Computed values

Compound & Case & Functional & Remark & Lowest single-hop barrier for proton transfer to another O, charge +1 [eV] \\
\hline
H interstitial in low-density amorphous InGaZnO$_4$ (5.24 g/cm³) & averaged over sites & HISS & a learned potential made the glass; not checked against measurements & 0.78 \\